DFT results

Within rMS-RPBEl, NbMoTe4 (space group P-6m2) is found to have a DOS within ~0.2 eV of E$_F$ of 0.561 states/eV per atom.

Within DFT-PBEsol, GeTiN$_2$O (space group I4mm) is found to have a hole effective mass m$_h$* harmonically averaged over directions of 0.649 m_e.

Within DFT-PBEsol, Mo$_4$WRu$_3$ (space group I4/mmm) is found to have a lowest zone-centre optic mode frequency (negative when imaginary) of -128.6 1/cm.

Au2AgCoIn2 (space group P-4m2) was studied in DFT (LDA) (remark: not the ground state), where its DOS within ~0.2 eV of E$_F$ equals 0.854 states/eV per atom, its degree of spin polarisation around E$_F$ equals -53.12 % and its highest spin moment of any atom equals 1.566 μ_B.